substitutional Ru on Sc sites at the Σ5 (210)[001] STGB in L1₂ Al₃Sc (solute coverage of 0.89 nm⁻²) was studied in r2SCAN (remark: not checked against measurements), where its segregation energy at the most favorable site relative to the corresponding bulk Al₃Sc site, negative if segregating equals -0.73 eV.